Simulation summary

We ran PBEsol on Si: the Si(001) surface with 2 B and 4 H added, structure dadbec and found that its E − E_initial is -2.74 eV.